Q: What does SevenNet-0 (machine-learned potential) give for ScBP2 [Amm2]?
A: The formation energy from the elements is -0.4 eV per atom.

Task: estimate the r2SCAN result for TaWTiN3 [P-62c].
Answer: electronic DOS in a window of about ±0.4 eV centered on the Fermi energy 0.127 states/eV per atom

Q: What does MACE-MPA-0 (machine-learned potential) give for MgCaZnO3 [P3m1]?
A: The softest optical mode frequency at q = 0 (negative if unstable) is 61.00 1/cm.

Task: estimate the RPBE result for PbHgSe2 [P3m1].
Answer: average volume per atom 37 Å3/atom